Simulation summary

| Formula | Symmetry | System | Theory | Remark | Result |
|---|---|---|---|---|---|
| the gas-phase reaction AlH(CH3)F → AlHF + CH3 | - | - | optB88-vdW//PBE0-D3(BJ) | not checked against measurements | enthalpy of reaction at 298 K 327.1 kJ mol⁻¹ |
| AlMe2Cl adsorbed on bare α-quartz SiO2(0001), closed by siloxane bridges | - | 0.70 intact molecules per nm² | r2SCAN+rVV10 | not checked against measurements | adsorption energy relative to ½ [AlMe2Cl]2 0.12 eV |
| a parallel bilayer of WS2 on MoS2 in AbA BcB stacking | - | sites lettered from the bottom, anions in capitals, strained to a common lattice, in an applied vertical field D/ε0, positive upward, atoms held fixed, steps are vacuum above minus below, without the applied field's own drop | HSE06 on r2SCAN+rVV10 geometries | not checked against measurements | dipole potential step at E_ext = -2 V/nm -2044.0 mV; dipole potential step at E_ext = 0 V/nm -24.8 mV; dipole potential step at E_ext = 2 V/nm 1995.3 mV |
| bare anatase TiO2(101) | - | top Ti atom (originally bonded to 5 O) carrying 3 hfac (the surface has 3 H on its O atoms), surface area of 1.55 nm² per cell | r2SCAN+rVV10 | a state may be metastable; crowded by its periodic images | Bader net atomic charge (NAC) of Ti 2.34 e; net Bader charge of all ligands -1.97 e; outward displacement of the Ti atom 2.76 Å; shortest Ti–surface bond length 1.74 Å; number of remaining Ti–surface bonds 1 |
| W | Im-3m | Bi on W's site at the 1/2⟨111⟩ 71° mixed dislocation, Burgers vector 1/2⟨111⟩, line along ⟨111⟩, glide plane (110), one defect per 8.2 Å of line | GGA-PBEsol | - | shortest bond length of Bi at the dislocation core 2.76 Å; Löwdin Q(Bi), core site 0.00 e; distance of the lowest-energy site from the dislocation core centre 2.3 Å; excess Voronoi volume of the lowest-energy site, evaluated in the undecorated dislocation core 13.0 % |
| fivefold site of GaF3(01-12) | - | ligand transfer F* + TiCl4 → Cl* + TiFCl3, which hands Cl to a top Ga atom (originally bonded to 5 F), surface area of 2.01 nm² per cell | rev-vdW-DF2//r2SCAN+rVV10 | r2SCAN+rVV10 missed its lab check on barriers; no saddle was found; the ligand ends on another atom | ΔE‡ relative to the adsorbed state 0.78 eV; overall activation energy with desorption included, taken as the largest climb from any state to a later one 0.78 eV |
| hydroxyl-covered hexagonal La2O3(0001) (OH coverage 10.0 nm⁻²) | - | inhibitor layer of butanethiol (bound by BuSH + OH* → C4H9S* + H2O), A = 1.20 nm² per cell | optB88-vdW//r2SCAN+rVV10 | r2SCAN+rVV10 missed its lab check on layers' densities and losses; the slab has a lower form | saturation coverage, until sites run out or further molecules gain over 1.0 eV less than the first 5.8 molecules per nm² |
| (10-14) surface of NiCl2 | - | reaction Ni(dmae)* + Cl* → Ni vacancy + NiCl(dmae)(g) (dmae = 2-dimethylaminoethoxide) at a top Ni atom (originally bonded to 5 Cl), surface area of 1.44 nm² per cell | r2SCAN+rVV10 | not checked against measurements | energy change on desorption of the etch product 3.76 eV |
| monoclinic HfO2 | P21/c | Ti in an interstitial position, charge +4, atom: O with 1 Ti at 1.83 Å and 3 Hf at 2.22 to 2.26 Å, 1.8 Å from the defect | HSE06 ΔSCF on r2SCAN geometries | such values missed their lab check | O 1s binding energy shift with respect to the corresponding site in the pristine bulk 2.21 eV; O 1s core-level binding energy shift relative to the average over O sites in the perfect crystal 1.95 eV |
| aqueous half-reaction [Sb(OH)4(H2O)2]⁺ + 2 H⁺ + 2 e⁻ ⇌ [Sb(OH)2(H2O)2]⁺ + 2 H2O | - | - | r2SCAN-D4/SMD//B3LYP-D4 with no outer waters | the same calculation in ωB97M-V/SMD missed its lab check; the method's mean absolute error on like measurements is 0.26 V | standard reduction potential vs. SHE 0.72 V |
| Ir(211) surface reaction Cp → cyclo[CCHCHCHCH] + H (all species adsorbed) | - | - | rev-vdW-DF2 | - | d_TS(C-H), breaking bond 1.48 Å; ν_imag of the transition state (magnitude, slab frozen) 790 1/cm; transition-state net Bader charge of the adsorbate -0.20 e; zero-point energy correction to the forward activation energy -0.18 eV |
| LaAlO3 (perovskite) | - | (111) epilayer with -2% biaxial strain, sp. gr. C2/m, pseudocubic a ≤ b ≤ c | PBEsol on r2SCAN+rVV10 geometries | not checked against measurements; its symmetry isn't settled | mean Born dynamical charge of lanthanum in the a direction 4.41 e; mean Born effective charge Z*_bb of La 4.49 e; mean cc component of the Born effective charge tensor of La 4.49 e; mean Born dynamical charge of aluminum in the a direction 2.90 e; mean Born effective charge Z*_bb of Al 2.89 e; mean cc component of the Born effective charge tensor of Al 2.89 e |
| lanthanum-doped HfO2, monoclinic P21/c polymorph, 6.25% cation-site substitution, 1.56% of O sites vacant as compensation | - | lattice-matched to the polar phase's (001) plane under +1% biaxial strain, own minimum-energy orientation, cation disorder from a single Hf30La2O63 SQS | r2SCAN+rVV10 | - | Q_Bader(La), mean 2.14 e; Q_Bader(Hf), mean 2.72 e; Q_Bader(O), mean -1.36 e |
| monoclinic InGaZnO4 | P2/m | complex of an In-site vacancy and a Si dopant on a Ga site, Ga and Zn ordered in rows, charge -1, spin 1/2, on the In site with 6 O at a mean 2.19 Å, about C1 symmetry, nucleus: Zn with 5 O at 1.96 to 2.18 Å, 2.02 Å from the atom with the most spin | PBEsol on HSE06 geometries | - | eQV_zz/h (⁶⁷Zn) 7.49 MHz; N↑ − N↓ in the atom's Voronoi cell 0.030 electrons |
| oxygen vacancy (V_O) close to the interface between amorphous Al2O3 and amorphous InGa3Zn2O8 | - | layer: amorphous Al2O3, distance from interface 2: 4.0 Å, bonded atoms: 3 Al, Fermi level: VBM of a-InGa3Zn2O8, reference: O2 molecules | r²SCAN | one site in one model; not checked against measurements | defect formation energy E_f for q = +1 4.29 eV; defect formation energy E_f for q = 0 6.32 eV |
| amorphous indium zinc oxide with an atomic In:Zn ratio of 1:1 | - | In atom (bonded to 5 O; to 6 O without the defect; 3.31 Å from the defect) at interstitial H (charge +1; as a hydroxyl; nearest metals In at 2.6 Å, Zn at 2.6 Å, In at 2.7 Å, In at 2.9 Å and In at 3.0 Å) | HSE06 on r2SCAN geometries | such values missed their lab check, which had only other elements; a learned potential made the glass; includes a lasting rearrangement of the glass | ¹¹⁵In quadrupolar coupling constant C_Q -161 MHz |
| C2H4/β-Mo2N(001) (mixed Mo/N termination) | - | - | detailed balance with unit sticking on RPBE//rev-vdW-DF2 | the same calculation in rev-vdW-DF2 missed its lab check on binding energies | lg(k_des/s⁻¹) at T = 200 °C 11.1; lg(k_des/s⁻¹) at T = 300 °C 12.1; lg(k_des/s⁻¹) at T = 400 °C 12.7 |
| alpha-SnO | P4/nmm | Sc dopant on a Sn site, dopant-favourable growth limit, (Δμ_Sc, Δμ_Sn) = (-5.4, 0) eV with respect to the elements | r2SCAN+rVV10 with HSE06 band edges + a hydrogenic model with r2SCAN's band mass | an unsure finite-size correction; not checked against measurements | formation energy (charge 0, Fermi level at VBM) 2.01 eV |
| fluorinated silicate glass (SiOF) containing 7 at.% F (Si36F8O68 cell) | - | one NO molecule, at one cell's bottleneck, in a ring of 11 Si and 11 O atoms, centred 2.02 Å from the nearest atom of the undisturbed glass, closest contact O to F 2.61 Å, at the transition state | r2SCAN+rVV10 | the glass is a bond-switching model; the search can miss sites where the gas takes an electron or reacts | guest harm. vib. freq. (highest, glass fixed) 1990 1/cm; guest harm. vib. freq. (2nd highest, glass fixed) 250 1/cm; rigid-host harmonic frequency ω of guest mode 3 (in descending order of frequency) 230 1/cm; harmonic wavenumber ν̃ of the 4th highest guest mode in a rigid glass matrix 130 1/cm; harmonic wavenumber ν̃ of the 5th highest guest mode in a rigid glass matrix 80 1/cm |
| the gas-phase reaction SiI3OCH(CH3)2 → SiI2OCH(CH3)2 + I | - | - | a collision-limit estimate on ωB97M-V//PBE0-D3(BJ) with Lindemann falloff | not checked against measurements | upper-limit log10 k (k in s⁻¹) at 300 °C with 100 Pa of N2 as bath gas -8.4 |
| CuAu-I ordered InGaAs2 | P-4m2 | Si on Ga's site, In and Ga in alternate (001) planes (the real alloy is mostly random), charge +1, atom: In with 4 As at 2.62 to 2.66 Å, 4.2 Å from the defect | HSE06 ΔSCF on r2SCAN geometries | such values missed their lab check, which had only other elements; one k-point can split like atoms by about 0.3 eV | binding-energy shift of the In 3d photoemission peak from its position in the defect-free material 0.26 eV |
| isolated Cu⁰–Ba⁰ atom pair | - | spin-polarized (unrestricted), lowest state found | scalar-relativistic CCSD(T) | unlike r2SCAN's | net unpaired electron count at an internuclear distance of 0.45 Å 5; net unpaired electron count at an internuclear distance of 0.7 Å 1 |
| stack of La-doped HfO2/SiO2 on Si(001) | - | interface 1, the upper (001) face of Si against SiO2 | r²SCAN | one small model of the interface; the same calculation in HSE06 missed its lab check | valence band offset, E_VBM(Si) − E_VBM(a-SiO2) 3.33 eV; ΔE_C = E_C(a-SiO2) − E_C(Si) 2.28 eV |
| gaseous BMe2(NHtBu) | - | name: (tert-butylamino)dimethylborane | ωB97X-D3(BJ) | - | B–C interatomic distance (central atom to ligand) 1.588 Å; d(B–N) 1.405 Å; C–B–C angle 118 °; minimum C-B-N angle 117 °; widest angle at boron between B–C and B–N bonds 125 ° |